First-principles data

Pd<sub>5</sub>FeV<sub>2</sub> [P-4m2, tetragonal], using the V<sub>2</sub>FeCu<sub>5</sub> cell parameters | DFT (PBEsol) (remark: doubtful) | magnetic moment 0.02 μB per atom